First-principles data

β-Si3N4(0001) (NH2: 6.0 nm⁻², NH: 6.0 nm⁻²), band of the bend of NH bonded to two Si (the lower in wavenumber of 2 such; 3 modes per cell) at the reacting site before the step N-H* + HfBr4 → N-HfBr3* + HBr, simulation cell of 1.5 nm² | PBEsol (remark: not checked against measurements) | out-of-plane IR intensity per cell: 18 km/mol
reaction H2* + Cl* → HCl* + H* on Si/Ti-terminated Ti5Si3(0001) | harmonic transition-state theory on optB88-vdW//rev-vdW-DF2 (remark: the same calculation in rev-vdW-DF2 missed its lab check on barriers; the program warned about an electronic state; only an estimate, as no saddle converged) | lg(kf/s⁻¹) at 200 °C, site-normalised, unit coverages: -3.5 | lg(kf/s⁻¹) at 300 °C, site-normalised, unit coverages: -0.7 | lg(kf/s⁻¹) at 400 °C, site-normalised, unit coverages: 1.3 | base-10 logarithm of the per-site reverse rate constant in s⁻¹ at 300 °C and unit coverages: 10.9
amorphous In-Ga-Zn oxide (In:Ga:Zn = 1:4:1), Ga atom (neighbours O at 1.81, 1.85, 1.90 and 2.02 Å; nearest metal Ga at 3.15 Å; 1.64 Å from the defect) at an O vacancy (charge +2; the missing O was bonded to 3 Ga; nearest metals Ga at 1.6 Å, Ga at 2.3 Å, Ga at 3.0 Å, Ga at 3.2 Å and Ga at 3.3 Å) | LAK on r²SCAN geometries (remark: such values missed their lab check; a learned potential made the glass; includes a lasting rearrangement of the glass) | C_Q (e²qQ/h) of ⁷¹Ga: 25.4 MHz | quadrupolar asymmetry parameter ηQ: 0.19
amorphous indium gallium zinc oxide with an atomic ratio of In:Ga:Zn = 2:3:1, O atom (bonded to 1 In, 1 Ga and 1 Zn; to 2 In, 1 Ga and 1 Zn without the defect; 3.19 Å from the defect) at an O vacancy (charge +2; the missing O was bonded to 2 In and 2 Ga; nearest metals Ga at 2.4 Å, In at 2.5 Å, Ga at 2.6 Å, In at 2.9 Å and In at 3.6 Å) | r²SCAN (remark: not checked against measurements; a learned potential made the glass; without the cell's charged background, about 0.2 eV higher per unit of positive charge; with the core hole its sign may differ) | ΔEB(O 1s, initial state) with respect to the pristine-film O average: -0.53 eV | O 1s BE shift (initial state only, same atom, defective minus pristine): 0.13 eV
SiH4 on Si-terminated NbSi2(10-12) with 9.1 Cl atoms per nm² preadsorbed, A = 1.53 nm² | RPBE//rev-vdW-DF2 (remark: the same calculation in rev-vdW-DF2 missed its lab check on clean surfaces; the surface itself rearranges; an adsorbed state may be short-lived; the layer has a lower arrangement that the search missed; the search may have missed a lower arrangement of the layer; may include a further rebuilding of the surface) | adsorption energy ΔE_ads (exothermic negative): 0.16 eV
Fd-3m Si_(1−x)O_x with x = 1.56% (7.7×10²⁰ substitutional O atoms per cm³), ordered uncharged dopants of point symmetry mm2, r2SCAN-optimized lattice of the undoped material, spin-orbit effects ignored | r²SCAN (remark: not checked against measurements; other states lie between the host-like edges) | calculated shift in bandgap energy from the undoped to the doped crystal (host-like band edges): 0.113 eV
amorphous indium gallium zinc oxide with an atomic ratio of In:Ga:Zn = 3:1:2, O atom (bonded to 3 Ga; 3.16 Å from the defect) at an O vacancy with one H 3.6 Å away (charge -1; as H on metal; the missing O was bonded to 3 In and 1 Ga; the metals nearest to the vacant site are Zn at 1.5 Å, Ga at 1.6 Å, In at 2.5 Å, Zn at 2.8 Å and Zn at 3.5 Å) | r²SCAN (remark: not checked against measurements; a learned potential made the glass; it may ionize in a larger cell; metals trap two of the electrons, and in HSE06 such forms are almost never as stable as charge +1; without the cell's charged background, about 0.2 eV higher per unit of positive charge; with the core hole its sign may differ) | ΔEB(O 1s, initial state) with respect to the pristine-film O average: 0.47 eV | O 1s BE shift (initial state only, same atom, defective minus pristine): -0.46 eV
single C adatom on the Rh(100) surface | PBEsol (remark: the same calculation in r2SCAN+rVV10 missed its lab check on barriers) | lowest hopping diffusion barrier: 1.605 eV
tungsten diselenide (WSe2), W knock-on, 2H phase, Se coordination 6, 150 atoms, 0 K, r2SCAN+rVV10 a and c, Miller-Bravais recoil direction [0.69 0.31 -1 -0.51], 31° from the nearest bond, impact parameter 1.3 Å relative to the Se atom 2.2 Å ahead, one trajectory, recoil energy 27.1 eV | r²SCAN molecular dynamics | primary knock-on atom (PKA) kinetic energy Ek at a simulation time of 96.69 fs: 3.62 eV | primary knock-on atom (PKA) kinetic energy Ek at a simulation time of 139.27 fs: 2.54 eV | primary knock-on atom (PKA) kinetic energy Ek at a simulation time of 209.97 fs: 0.77 eV | primary knock-on atom (PKA) kinetic energy Ek at a simulation time of 315.87 fs: 0.86 eV | primary knock-on atom (PKA) kinetic energy Ek at a simulation time of 476.4 fs: 0.16 eV | primary knock-on atom (PKA) kinetic energy Ek at a simulation time of 707.81 fs: 0.44 eV
SiO2 on the polar faces of GaN, interstitial H (charge +1; 0.1 Å into the amorphous SiO2 from the interface at the N face (000-1) of GaN; nearest its centre are H at 0.0 Å, N at 1.0 Å and O at 2.3 Å) in a stack | PBEsol on HSE06 geometries (remark: atoms' shifts narrowly missed their lab check; one small model of the interface) | defect-induced N 1s core-level binding energy shift (initial-state approximation, mean of 2 atoms at 3.3 Å from the defect centre, lower-valued of 2 groups there): 0.23 eV | defect-induced ΔEB(N 1s) (initial state, one atom 3.3 Å from the defect center, higher of 2 distinct values there): 0.42 eV
hydroxyl-covered anatase TiO2(001) with a terminal OH density of 4.7 × 10¹⁴ cm⁻², surface O atom (bonded to O and 2 Ti; 1.5 Å below the adsorbate-free surface's top heavy atom) beside reacted XeF2 (split into Xe (with no bond to the surface) and 2 × F (on Ti)), areal coverage of 0.78 per square nanometer | r²SCAN on r²SCAN+rVV10 geometries (remark: the real surface's full reconstruction is left out; other products may be lower) | Bader atomic charge q(O) in the electronic ground state: -0.56 e | q_Bader(O) with the core hole (hole charge included): -0.34 e
gaseous Co(MeCp)(CO)2, name: dicarbonyl(methylcyclopentadienyl)cobalt | binary-encounter-Bethe (BEB) theory on G0W0 levels//ωB97X-D3(BJ) (remark: not checked against measurements) | maximum total ionisation cross section by electron impact: 24.4 Å² | electron energy at which the ionization cross section peaks: 86 eV
lone Ta adatom on 3% biaxially compressed Au(111) | RPBE (remark: not checked against measurements; a lower route may have been missed; a lower site may have been missed; the adatom is metastable, as it's lower once it enters or rearranges the surface; functionals disagree on its spin) | lowest hopping diffusion barrier: 0.738 eV
β-Ga2O3 (space group C2/m), C on O's site next to Zn on Ga's site, charge 0, spin 1/2, on the Ga site with 4 O at a mean 1.84 Å and the O site with 3 Ga at a mean 1.87 Å, about C1 symmetry, nucleus: Ga with 4 O at 1.92 to 2.18 Å and 1 C at 2.00 Å, 2.0 Å from the atom with the most spin | HSE06 (remark: the isotropic part lacks core polarization) | ⁶⁹Ga principal hyperfine coupling constant (smallest in magnitude): -65.1 MHz | intermediate-magnitude principal value of the ⁶⁹Ga hyperfine tensor: -78.7 MHz | ⁶⁹Ga A-tensor eigenvalue of largest magnitude: -80.4 MHz
Cu(hfac)(cod)* → Cu(cyclo[CH2CH2CHCHCH2CHCHCH])(hfac)* + H* on Al-terminated θ-CuAl2(001) at 3.8 C2H5 per nm² precoverage, 1.83 nm² cell, cod: 1,5-cyclooctadiene, hfac: hexafluoroacetylacetonate | RPBE//rev-vdW-DF2 (remark: the surface itself rearranges; the layer rearranges into a higher form than its reference, and a lower one may exist) | Ea,app (from the gas-phase reactant): 2.70 eV
gaseous BMeEt, name: ethyl(methyl)boron | binary-encounter-Bethe (BEB) theory on Hartree-Fock orbitals with an ωB97M-V threshold (remark: this method missed its lab check) | maximum total ionisation cross section by electron impact: 10.8 Å²
fluorinated bixbyite In2O3(111) with 3.4 F/nm², reaction In* + 3 F* + iPrOH(g) → In vacancy + InF2(OiPr)(g) + HF(g) at a top In atom (originally bonded to 3 O and 3 F), cell area 1.78 nm² | RPBE//r²SCAN+rVV10 (remark: r2SCAN+rVV10 missed its lab check on which materials etch) | overall ΔE per removed atom: 4.15 eV
adsorbed CO on CoAl(110) (mixed Al/Co termination, Al precoverage 13.2 nm⁻²), A = 0.91 nm² | RPBE//rev-vdW-DF2 (remark: the same calculation in rev-vdW-DF2 missed its lab check on clean surfaces) | adsorption energy ΔE_ads (exothermic negative): -0.65 eV | adsorption energy difference from the bare surface (positive if weaker): 1.25 eV
fluorine–nitrogen-vacancy complex in the vicinity of the Si(001)–Si3N4 interface, 0.3 Å into the a-Si3N4 from interface 1 | HSE06 (remark: one site in one model; the defect moves or rebonds away from this site; this method missed its lab check) | A_iso(29Si) of the atom with the highest spin population, q = +1: -239.7 MHz
amorphous Ga-Zn oxide (Ga:Zn = 1:1), O atom (neighbours Ga at 1.83 Å (which has 4 O), Zn at 1.94 Å (4 O), Zn at 2.02 Å (4 O); 3.4 Å from the defect) at an O vacancy (charge 0; the missing O was bonded to 1 Ga and 3 Zn; nearest metals Ga at 1.6 Å, Zn at 1.8 Å, Zn at 2.5 Å, Zn at 2.7 Å and Ga at 3.6 Å), 1 eV broadening, energy scale calibrated to ZnO's measured peak | r²SCAN with half a core hole (remark: not checked against measurements; a learned potential made the glass) | O K-edge absorption cross section at the 1st of 3 peaks: 0.97 Mb | cross section at the 2nd of 3 maxima in the O K-edge NEXAFS: 0.92 Mb | σ_peak (O K-edge XAS, peak 3 of 3): 0.78 Mb
amorphous indium gallium zinc oxide with an atomic ratio of In:Ga:Zn = 1:1:4, Zn atom (neighbours O at 1.93, 1.94 and 2.05 Å; H at 1.86 Å; nearest metal Zn at 2.91 Å; 1.86 Å from the defect) at an O vacancy holding one H (charge +1; as H on metal; the missing O was bonded to 2 In and 2 Zn; nearest metals In at 1.9 Å, Zn at 2.0 Å, Zn at 2.2 Å, In at 3.0 Å and Ga at 3.0 Å) | r²SCAN ΔSCF (remark: not checked against measurements; a learned potential made the glass; without the cell's charged background, about 0.2 eV higher per unit of positive charge) | core-electron binding energy shift ΔCEBE of Zn 2p from the Zn mean in the defect-free film: 0.78 eV
an extra Ni atom in amorphous As2Se3, mean over cells' lowest sites | HSE06 on r²SCAN geometries (remark: not checked against measurements; a learned potential made the glass; the guest binds to a flaw of the glass in some cells) | charge-state transition level (+/0) referenced to the VBM: 0.91 eV | charge-state transition level (0/-) referenced to the VBM: 1.39 eV
gas-phase dissociation Hf(GeH3)(NMe2)3 → Hf(GeH3)(NMe2)2 + NMe2 | PBE0-D3(BJ)//ωB97X-D3(BJ) (remark: not checked against measurements) | ΔE_diss(0 K): 4.23 eV
hydroxyl-covered (0001) facet of hexagonal-phase La2O3 (10.0 OH/nm²), band of the O-H stretch of weakly hydrogen-bonded OH bonded to Hf and two La (one mode per cell) at the reacting site after the step O-H* + HfCl4 → O-HfCl3* + HCl, simulation cell of 1.2 nm² | r²SCAN+rVV10 (remark: such values missed their lab check in r2SCAN+rVV10; one of several forms of this termination; the product may have lower forms; rough for a hydrogen-bonded group) | fundamental frequency in the Morse oscillator model: 3506 cm⁻¹
LaF3 surface with (0001) orientation, reaction La* + 3 F* + 2 H2O(g) → La vacancy + LaF(OH)2(g) + 2 HF(g) at a top La atom (originally bonded to 9 F), cell area 1.33 nm² | r²SCAN+rVV10 (remark: this method missed its lab check on which materials etch) | overall ΔE per removed atom: 7.76 eV
HfF4 surface with (100) orientation, ligand transfer F* + SiCl4 → Cl* + SiFCl3, which hands Cl to a top Hf atom (originally bonded to 6 F; already with 1 Cl in place of as many F), cell area 1.52 nm² | transition-state theory on HSE06-D3(BJ)//r²SCAN+rVV10 (remark: r2SCAN+rVV10 missed its lab check on barriers) | log10 r (r in s⁻¹ per free site) from the gas phase at 1 Torr, 150 °C: -4.5 | log10 r (r in s⁻¹ per free site) from the gas phase at 1 Torr, 250 °C: -3.6 | log10 r (r in s⁻¹ per free site) from the gas phase at 1 Torr, 350 °C: -2.9 | log10 of the first-order rate constant in s⁻¹ for reaction of the adsorbed reactant at 150 °C: 0.9 | log10 of the first-order rate constant in s⁻¹ for reaction of the adsorbed reactant at 250 °C: 2.9 | log10 of the first-order rate constant in s⁻¹ for reaction of the adsorbed reactant at 350 °C: 4.3
an O vacancy near the interface of amorphous Al2O3 on amorphous SiO2, 3.2 Å into the amorphous Al2O3 from interface 2, at a site bonded to 3 Al | TASK (remark: one site in one model; not converged with the cell's size; an unsure charge correction; a lower structure may be missing; the same calculation in HSE06 missed its lab check) | ε(+2/0) − E_VBM, a-Al2O3: 3.30 eV
diffusion of the O interstitial or interstitialcy along the (10-12) twin boundary in WC-type TaN | r²SCAN (remark: not checked against measurements) | defect formation energy at the boundary minus that of the same defect in bulk TaN: -3.31 eV
cubic gallium arsenide, B incorporated on the Ga sublattice next to antisite Ga on the As sublattice, charge +1, spin 1/2, about Cs symmetry, nucleus: Ga with 4 As at 2.45 to 2.47 Å, 6.24 Å from the atom with the most spin, mean of 2 alike | HSE06 (remark: probably depends on the cell's size; the isotropic part lacks core polarization) | ⁶⁹Ga principal hyperfine coupling constant (smallest in magnitude): 7.79 MHz | intermediate-magnitude principal value of the ⁶⁹Ga hyperfine tensor: 8.59 MHz | ⁶⁹Ga A-tensor eigenvalue of largest magnitude: 27.3 MHz
wurtzite BeO (space group P63mc), interstitial Cr | r²SCAN (remark: a lower state may be missing) | unpaired-spin count for q = -4: 2 | local magnetic moment on the Cr atom in charge state +4, within its PAW sphere: 1.82 μ_B | local magnetic moment on the Cr atom in charge state +3, within its PAW sphere: 2.53 μ_B | local magnetic moment on the Cr atom in charge state +2, within its PAW sphere: 1.66 μ_B | local magnetic moment on the Cr atom in charge state +1, within its PAW sphere: 0.84 μ_B | local magnetic moment on the Cr atom in charge state -2, within its PAW sphere: 1.98 μ_B
nickel (Ni) (space group Fm-3m), isolated [100] nanowire with a diameter of 0.59 nm, made, periodic cell of 9 atoms, current parallel to the wire, at 300 K | RPBE on rescaled PBEsol geometries (remark: not checked against measurements) | Sharvin conductance at a Fermi-level offset of -0.2 eV: 3.93 G₀ | Sharvin conductance at a Fermi-level offset of -0.1 eV: 3.50 G₀ | Sharvin conductance at a Fermi-level offset of +0.1 eV: 6.02 G₀ | Sharvin conductance at a Fermi-level offset of +0.2 eV: 5.56 G₀
Fe-decorated Mo(110)–bcc Ta(110) coincidence interface, one solute per 0.63 nm² of interface, lattice-matched at 9:8 surface cells with a 19.5° twist, mismatch strain of 1.1% and 1.1% taken up by Ta | r²SCAN (remark: not checked against measurements; an idealized interface, with no sites tried inside the Ta; an atom of the conductor has entered the other material) | E(solute on Ta fracture surface) − E(substitutional solute in bulk Mo): -1.16 eV